Simulation summary

Crystal & Case & Functional & Remark & Free-surface segregation energy from its most stable form, off the lattice sites beside an empty Si site, in bulk TiSi2 (negative if bound) (solute at its most stable site on either fracture surface) [eV] \\
\hline
substitutional C on Si sites at the (113) twin boundary of C54-TiSi$_2$ & one solute atom per 0.72 nm², Miller indices for the setting with short a, intermediate b and long c & DFT (r2SCAN) & not checked against measurements; may depend strongly on the coverage; the fracture surfaces are metastable & -2.57 \\